Computed values

formula & case & theory & remark & result \\
\hline
aqueous cleavage of the Si-O bond of SiF-O at a corner of the cube Si8O12, whose other corners bear H (a cluster model of SiO2) by HF2⁻ & 3 additional explicit H₂O, etchant at 1 mol L⁻¹, associative reaction path & LC-ωPBE-D3(BJ)/SMD//B3LYP-D4 & this method missed its lab check & ΔG‡ of TS4 (Si–O bond scission) measured from the separated reactants at 25 °C 35.7 kJ mol⁻¹; Gibbs energy ΔG of the post-reactive complex relative to the reactants at infinite separation (25 °C) 8.4 kJ mol⁻¹ \\
cleavage of the Si–O bond in the Ti silicate model cluster SiF$_{3}$-OTi(OH)$_{3}$ by aqueous HF & 3 additional explicit H₂O, etchant at 1 mol L⁻¹, associative reaction path & r2SCAN-D4/SMD//B3LYP-D4 & this method missed its lab check; in ωB97M-V/SMD it lies below a neighboring minimum, so is no barrier from that side; includes the metal's uptake of water; the metal may hold too few waters; forms with a further bridge, which can be much lower, were left out & Gibbs free energy of the fourth transition state (H transfer) relative to the separated reactants at 25 °C -5.6 kJ mol⁻¹ \\
Si–Sb bond cleavage in SiF$_{3}$–SbH$_{2}$ (cluster model of Sb-doped Si) by aqueous HF$_{2}$⁻ & 3 additional explicit H₂O, etchant at 1 mol L⁻¹, associative reaction path & PBE0-D3(BJ)/SMD//B3LYP-D4 & this method missed its lab check & Gibbs free energy of the fourth transition state (H transfer) relative to the separated reactants at 25 °C -6.9 kJ mol⁻¹; Gibbs energy ΔG of the post-reactive complex relative to the reactants at infinite separation (25 °C) -97.8 kJ mol⁻¹ \\
F⁻-induced Si–N bond scission in SiF$_{3}$-N(SiH$_{3}$)$_{2}$ (a cluster representing silicon nitride) in water & 1 extra explicit H2O, etchant concentration 1 mol/L, stepwise via adduct & ωB97M-V/C-PCM//B3LYP-D4 & this method missed its lab check; with so few waters the separated reactants lie too high, so the etchant seems too reactive & ΔG‡ of TS4 (Si–N bond scission) measured from the separated reactants at 25 °C -67.6 kJ mol⁻¹; Gibbs energy ΔG of the post-reactive complex relative to the reactants at infinite separation (25 °C) -94.6 kJ mol⁻¹ \\
oxalic-acid wet-etch step cleaving the Ge-O bond of Ge(OH)$_{3}$-OGe(OH)$_{3}$, a cluster representing GeO$_{2}$, in water & 3 additional explicit H₂O, etchant at 1 mol L⁻¹, associative reaction path & PBE0-D3(BJ)/SMD//B3LYP-D4 & this method missed its lab check & Gibbs free energy of the fourth transition state (H transfer) relative to the separated reactants at 25 °C 19.2 kJ mol⁻¹; free energy of the adduct INT4 relative to the isolated reactants at 25 °C 15.5 kJ mol⁻¹; ΔG(TS5) vs. separated reactants (2 H transfers, 25 °C) 26.6 kJ mol⁻¹; Gibbs free energy of the fifth intermediate (adduct) relative to the separated reactants at 25 °C 21.5 kJ mol⁻¹; Gibbs energy ΔG of the post-reactive complex relative to the reactants at infinite separation (25 °C) 8.1 kJ mol⁻¹ \\
the aqueous cleavage of the Si-Si bond of SiH(NH2)2-SiH3 (a cluster model of silicon-rich nitride) by HF & 3 further explicit waters, etchant at 1 mol/L, associative path & ωB97M-V/C-PCM//B3LYP-D4 & this method missed its lab check & Gibbs energy of the fourth transition state relative to the separated reactants (Si-Si breaks, 25 °C) -20.0 kJ/mol; relative Gibbs energy of intermediate 4 with respect to the separated reactants, with the bond broken and a new group attached to the center, at 25 °C -46.4 kJ mol⁻¹; relative Gibbs energy of TS5 (H transfer, 25 °C, separated reactants = 0) -41.1 kJ mol⁻¹; Gibbs energy ΔG of the post-reactive complex relative to the reactants at infinite separation (25 °C) -170.9 kJ mol⁻¹ \\
aqueous-phase hydrolysis of the Si-O linkage by H$_{3}$O⁺ in the SiF$_{3}$-OSi(OH)$_{3}$ cluster representing SiO$_{2}$ & 4 additional explicit H₂O, etchant at 1 mol L⁻¹, associative reaction path & ωB97M-V/C-PCM//B3LYP-D4 & this method missed its lab check; probably too high, as the hydronium must stay beside the bond & ΔG‡ of TS4 (Si–O bond scission) measured from the separated reactants at 25 °C 63.1 kJ mol⁻¹; Gibbs energy ΔG of the post-reactive complex relative to the reactants at infinite separation (25 °C) 42.7 kJ mol⁻¹ \\
F⁻-induced Si–N bond scission in SiF$_{3}$-NHSiH$_{3}$ (a cluster representing silicon nitride) in water & 6 additional explicit H₂O, etchant at 1 mol L⁻¹, associative reaction path & PBE0-D3(BJ)/SMD//B3LYP-D4 & this method missed its lab check; in ωB97M-V/SMD it lies below a neighboring minimum, so is no barrier from that side & Gibbs free energy of the fourth transition state (2 H transfers) relative to the separated reactants at 25 °C -14.5 kJ mol⁻¹ \\